Mg2SnTa2O9 (R-3c); HSE06; net magnetic moment: 0.0 μB per atom
KSbS2 (C2/c); r2SCAN; net magnetic moment: 0.0 μB per atom
In3SeS3 (R-3m); r2SCAN+rVV10; net magnetic moment: 0.0 μB per atom
MgAs2 (I4122); r2SCAN+rVV10; net magnetic moment: 0.0 μB per atom